Computed values

[PBE0-D3(BJ)//ωB97X-D3(BJ)] gaseous B2H6, name: diborane (remark: not checked against measurements; the ion is at best metastable): adiabatic EA (anion rearranges during geometry optimization) = -0.12 eV, vertical detachment energy of the rearranged anion = 3.01 eV
[DFT (LDA)] Zn/Hf co-substituted wurtzite GaN with cation-site fractions of 25% Zn and 25% Hf, fully relaxed, single Ga24Zn12Hf12N48 SQS (remark: not checked against measurements): static relative permittivity εr normal to c at constant strain = 11.54, c-axis static dielectric constant, strain-clamped = 16.89
[a collision-limit estimate on ωB97M(2)//PBE0-D3(BJ)] gas-phase reaction Zr(iBu)(NMe2)3 → Zr(NMe2)3 + iBu (remark: not checked against measurements): log₁₀ of the upper-bound high-pressure-limit rate coefficient in s⁻¹ at 200 °C = -12.7, log₁₀ of the upper-bound high-pressure-limit rate coefficient in s⁻¹ at 300 °C = -6.9, log₁₀ of the upper-bound high-pressure-limit rate coefficient in s⁻¹ at 400 °C = -2.9
[rev-vdW-DF2//r²SCAN+rVV10] clean ruthenium (0001) surface, reaction MoO2Cl2 → MoOCl2* + O* at a full inhibitor layer of butanethiol (bound by BuSH → C4H9S* + ½ H2; 5.7 per nm²), less one molecule per cell,, A = 1.57 nm² per cell (remark: not checked against measurements; the inhibitors move aside, over an unknown barrier): ΔE, separated reactants → adsorbed products = -1.69 eV
[rev-vdW-DF2] single H-for-Ni substitution 0.5 Å under the mixed Ni–Si termination of NiSi(111), axes b < a < c, H sits at the side of the vacancy, whose formation is included (remark: this method missed its lab check on pure metals; metastable, as the impurity lies lower away from the site): substitution energy (H taken from gaseous ½ H2, Ni returned to ferromagnetic solid Ni) = 1.40 eV, energy change on moving the impurity to this site from an equivalent site 4.0 Å below the surface = -0.98 eV
[transition-state theory on r²SCAN+rVV10] clean copper (111) surface, reaction RuO4 → RuO3* + O* at a full inhibitor layer of methanethiol (bound by MeSH → CH3S* + ½ H2; 6.1 per nm²), 1.48 nm² slab cell, gas phase at 10 Pa (remark: not checked against measurements; with estimated vibrations): decadic logarithm of the reverse reaction rate constant, k in s⁻¹, at 250 °C = 4.6, log10 of the reactive sticking probability at 250 °C = 0.0
[DFT-r2SCAN] orthorhombic TiSi2 (space group Fddd), a shortest, b intermediate, c longest (remark: not checked against measurements): bulk ballistic conductance per unit area along [10-1] at 300 K = 0.583 ×10¹⁵ S/m²
[r²SCAN+rVV10] Si(001)-(2×1) slab with the remaining surface sites passivated by hydrogen, band of the twist of BH2 bonded to Ge and Si (one mode per cell) at the reacting site after the step BH3(g) → BH2* + H* (at the two atoms of one dimer (bare Si and bare Ge)), in-plane cell area of 2.4 nm² (remark: not checked against measurements; this method's intensities are noisy on Si and Ge, and weak ones by twofold or more; the product may have lower forms): infrared intensity per cell for polarization perpendicular to the surface = 0.1 km/mol
[r²SCAN-D4//ωB97X-D3(BJ)] gaseous RuBr2(CO)⁺, quartet, cation of: dibromo(carbonyl)ruthenium (remark: a ground state's spin is unsure): electronic energy difference E(doublet) − E(quartet) = 0.14 eV
[r²SCAN+rVV10] amorphous SiO2 with 4.1 OH per nm², reaction O-H* + MoO2Cl2 → O-MoO2Cl* + HCl at a full inhibitor layer of trimethoxy(phenyl)silane (bound by SiPh(OMe)3 + H* → SiC8H11O2* + CH4O; 2.1 per nm²), less one molecule per cell,, 1.45 nm² cell (remark: one patch of a glass that a learned potential made; the reference layer relaxed to a lower form; the slab has a lower form): atoms-in-molecules (AIM) charge of the reacting O atom at the transition state = -1.42 e, atoms-in-molecules (AIM) charge of the reacting H atom at the transition state = 0.49 e, atoms-in-molecules (AIM) charge of the reacting Mo atom at the transition state = 2.61 e, atoms-in-molecules (AIM) charge of the reacting Cl atom at the transition state = -0.55 e
[DFT (LDA)] tetragonal (P42/nmc) ZrO2 with Gd on 6.25% of the cation sites and compensating vacancies on 1.56% of the O sites, stress-free, one quasi-random Zr30Gd2O63 cell (remark: not checked against measurements): shortest cell edge in the pseudocubic setting = 5.049 Å, intermediate edge length of the pseudocubic cell = 5.061 Å, maximum pseudocubic lattice parameter = 5.099 Å
[DFT-HSE06] tetragonal (P42/nmc) ZrO2 with Lu on 6.25% of the cation sites and compensating vacancies on 1.56% of the O sites, stress-free, one quasi-random Zr30Lu2O63 cell (remark: not checked against measurements): shortest cell edge in the pseudocubic setting = 5.086 Å, intermediate edge length of the pseudocubic cell = 5.091 Å, maximum pseudocubic lattice parameter = 5.177 Å
[DFT-r2SCAN] amorphous In-Zn-O with In:Zn = 1:2, O atom (bonded to 2 In and 1 Zn; 3.78 Å from the defect) at interstitial H (charge +1; as a hydroxyl; nearest metals Zn at 2.5 Å, In at 2.5 Å, In at 2.7 Å, In at 2.7 Å and In at 2.8 Å) (remark: not checked against measurements; a learned potential made the glass; without the cell's charged background, about 0.2 eV higher per unit of positive charge; with the core hole its sign may differ): O 1s XPS binding energy shift (initial-state approximation) referenced to the mean of all O sites in the defect-free film = -0.32 eV, initial-state oxygen 1s core-electron binding energy minus that of the same atom without the defect = 0.05 eV
[LAK + Landauer transport] hcp Ru(0001) / 4 atomic planes of W2N (fcc metal with ordered N in half of its octahedral holes)(001) / hcp Ru(0001) junction, bottom-to-top order, 15:5:15 commensurate interface supercell (surface cells per layer), max. strain 2.4%, layer-to-layer twist of close-packed rows 4°, then 4° (remark: the same calculation in r2SCAN missed its lab check on sharp joins of pure metals; an idealized interface; a layer is distorted or partly rebuilt; a lower structure may exist): area-specific resistance = 2.68 fΩ m², average electron reflection coefficient = 82.0 %, Landauer G/A = 0.3057 ×10¹⁵ S/m²
[transition-state theory on rev-vdW-DF2//r²SCAN+rVV10] bare Pt(111), reaction MoCl5 → MoCl4* + Cl*, 1.07 nm² cell, gas at 10 Pa (remark: this method missed its lab check on sticking probabilities; includes a change of the surface's moments; its electronic state is in doubt): Arrhenius activation energy of the reaction from the adsorbed state at 250 °C = 0.17 eV, log10[k(250 °C)/s⁻¹] for the adsorbed precursor state reacting = 11.3, log10 of the forward turnover frequency in s⁻¹ at 250 °C, neglecting the reverse reaction = 4.1
[DFT-r2SCAN] amorphous In-Ga-Zn oxide (In:Ga:Zn = 2:1:1), In atom (bonded to 6 O; 3.68 Å from the defect) at an O vacancy holding one H (charge -1; as H on metal; the missing O was bonded to 1 In and 2 Ga; nearest metals Ga at 1.9 Å, In at 2.0 Å, Ga at 2.7 Å, Zn at 3.1 Å and Zn at 3.3 Å) (remark: not checked against measurements; a learned potential made the glass; it may ionize in a larger cell; metals trap two of the electrons, and in HSE06 such forms are almost never as stable as charge +1; without the cell's charged background, about 0.2 eV higher per unit of positive charge; with the core hole its sign may differ): In 1s XPS binding energy shift (initial-state approximation) referenced to the mean of all In sites in the defect-free film = -0.02 eV, initial-state indium 1s core-electron binding energy minus that of the same atom without the defect = 0.02 eV
[optB88-vdW//rev-vdW-DF2] SiF3N(CH3)2* -> SiF2N(CH3)2* + F* on IrSi(011) with Si termination, in the b < a < c setting (remark: not checked against measurements): reaction energy at infinite separation of the adsorbed species = -1.55 eV
[CCSD(T)//ωB97X-D3(BJ)] gas-phase dissociative electron attachment e⁻ + PtHMe3 → PtMe3 + H⁻ (remark: not checked against measurements): thermochemical threshold Eth(0 K) = 1.68 eV
[PBEsol ΔSCF on HSE06 geometries] non-crystalline Al2O3 on the (-201) plane of beta-phase Ga2O3, O atom (bonded to 4 Al at 1.78 to 2.10 Å; 3.2 Å into the amorphous Al2O3 from the interface) in a stack (remark: atoms' shifts narrowly missed their lab check; one small model of the interface; the glass has partly ordered; includes this model's interface dipole): O 1s binding energy shift with respect to the average peak position within the β-Ga2O3 = 0.30 eV, initial-state part of the O 1s shift (relative to the mean line inside the β-Ga2O3) = -0.56 eV, final-state (screening) part of the O 1s shift (relative to the mean line inside the β-Ga2O3) = 0.86 eV
[ωB97X-D3(BJ)] the transition state of the gas-phase reaction MoO2Br2 + Si(OH)2(OSiH3)2 → MoO(OSi(OH)(OSiH3)2)(OH)Br2, singlet path; second reactant: a molecular model of a geminal silanol; surface modeled: silica: breaking hydrogen–oxygen bond distance = 1.27 Å, Mayer bond order of the breaking H–O bond = 0.35, r(Mo–O) for the bond being formed = 2.10 Å, Mayer bond order between the bond-forming Mo and O atoms = 0.56, r(H–O) for the bond being formed = 1.17 Å, Mayer bond order between the bond-forming H and O atoms = 0.53
[rev-vdW-DF2] the reaction Ti(N(CH3)2)2(NH2)* + H* → Ti(N(CH3)2)(NH2)* + HN(CH3)2* on N/Ti-terminated TiN(100) (remark: this method puts whole depositions too far uphill): reaction energy at infinite separation of the adsorbed species = 0.20 eV
[DFT-r2SCAN] amorphous In-Ga-Zn-O (In:Ga:Zn = 1:4:1), H atom (neighbours Ga at 1.59 Å (which has 3 O), Ga at 1.99 Å (5 O); nearest O at 2.46 and 2.62 Å) at an O vacancy holding one H (charge +1; as H on metal; the missing O was bonded to 3 Ga; nearest metals Ga at 1.8 Å, Ga at 2.0 Å, Ga at 2.1 Å, Ga at 2.8 Å and Ga at 3.4 Å) (remark: such values missed their lab check, which had only other elements; a learned potential made the glass): nuclear quadrupole coupling constant C_Q of ²H = 0.083 MHz, ηQ = 0.19
[ωB97M-V//ωB97X-D3(BJ)] the gas-phase dissociation CH2FCH=CH2⁻ (in loosely held pieces) → allyl + F⁻, parent molecule: 3-fluoropropene, allyl: allyl radical (remark: not checked against measurements; the ion is at best metastable): energy change on dissociation at 0 K = 0.59 eV
[ωB97M-V/SMD//B3LYP-D4] aqueous-phase scission of the indium–oxygen bond in In(OH)2(H2O)-OIn(OH)2(H2O) (a molecular model for In2O3) by the F⁻ ion, explicit solvation by 3 further H2O, 1 mol dm⁻³ etchant, mechanism in which the metal first coordinates the new ligand (remark: this method missed its lab check; the change with temperature is unreliable; the metal has fewer neighbors than in many solids, so may react far more easily than its film; the metal may hold too few waters; ωB97M-V's barriers on metals are below measured ones; forms with a further bridge, which can be much lower, were left out): Δ‡G at 80 °C (greatest increase from the reactants or any preceding local minimum) = 31.2 kJ mol⁻¹, log10(k_Eyring/s⁻¹) per bond at 80 °C with 1 mol/L etchant = 8.3
[r²SCAN+rVV10] HBr-treated amorphous HfO2 (bare before treatment, 5.0 HBr/nm² adsorbed), removal of one surface atom as H2O(g), surface area of 1.20 nm² per cell (remark: not checked against measurements; a rebuilt layer, which a real surface needn't reach; an upper bound; one patch of a glass that a learned potential made): removal energy of the most easily removed site found, with surface species providing any ligands = 1.25 eV
[HSE06 ΔSCF] non-crystalline Al2O3 layer over a non-crystalline InGaZnO4 underlayer, added N atom (bonded to 3 Al at 1.82 to 2.00 Å and 1 In at 2.16 Å; 2.6 Å into the amorphous Al2O3 from the interface) at an O vacancy with added N (charge -1; 2.6 Å into the amorphous Al2O3 from the interface) in a stack (remark: atoms' shifts narrowly missed their lab check; one small model of the interface; includes a wider rearrangement of the stack): EB(N 1s) with respect to the VBM of a-InGaZnO4, calibrated with a single experimental peak = 393.51 eV
[PBE0-D3(BJ)//ωB97X-D3(BJ)] gas-phase abstraction pathway from RuCl4 + SiCl3 to RuCl3 + SiCl4 (remark: the same calculation in ωB97M-V missed its lab check on transition metals' reaction enthalpies; a ground state's spin is unsure): 298 K reaction enthalpy = -208.1 kJ mol⁻¹
[HSE06 on r²SCAN geometries] amorphous In-Ga-Zn-O (In:Ga:Zn = 1:1:4), O atom (bonded to 2 In and 1 Ga; 3.14 Å from the defect) at an O vacancy (charge +2; the missing O was bonded to 1 In, 1 Ga and 1 Zn; nearest metals Ga at 1.9 Å, In at 2.1 Å, Zn at 2.3 Å, Zn at 3.2 Å and Zn at 3.3 Å) (remark: such values missed their lab check; a learned potential made the glass; includes a lasting rearrangement of the glass): electric quadrupole coupling constant C_Q of the O-17 nucleus = 5.39 MHz
[HSE06 ΔSCF on r²SCAN geometries] alpha-GaN, complex formed by a missing Ga atom and a S-on-N substitution, charge -2, atom: S with 3 Ga at 2.24 to 2.25 Å, part of the defect (remark: such values missed their lab check, which had only other elements): S 2p core-level binding energy shift relative to substitutional S on the N site in charge state +1 = -1.91 eV
[DFT-r2SCAN] fcc Cu(111)/TiN(111)/fcc Cu(111) junction with 7 atomic layers of Ti-terminated rock-salt TiN, stacking sequence from the bottom, 13:9:13 surface-cell match, coherency strain at most 1%, relative azimuthal rotation of close-packed rows between neighbours 14° then 14°, untwinned leads of identical orientation (remark: an idealized interface): TiN/upper Cu interfacial interlayer spacing = 2.23 Å, min. N-Cu interatomic distance, TiN/Cu (top interface) = 3.34 Å, min. Ti-Cu interatomic distance, TiN/Cu (top interface) = 2.44 Å
[ωB97M-V//ωB97X-D3(BJ)] gas-phase dissociative electron attachment e⁻ + Mn(MeCp)(CO)2 → Mn(CO)2 + MeCp⁻ (remark: not checked against measurements; a ground state's spin is unsure): thermochemical threshold Eth(0 K) = 2.11 eV
[scalar-relativistic ωB97M-V] an isolated pair of neutral Ca and Sb atoms, lowest electronic state found, relative to the separate atoms (remark: not checked against measurements): potential energy of interaction with the atoms 0.6 Å apart = 1028.5 eV, potential energy of interaction with the atoms 0.7 Å apart = 606.6 eV, potential energy of interaction with the atoms 0.8 Å apart = 380.2 eV, potential energy of interaction with the atoms 0.9 Å apart = 250.9 eV, potential energy of interaction with the atoms 1 Å apart = 171.1 eV, potential energy of interaction with the atoms 1.1 Å apart = 117.9 eV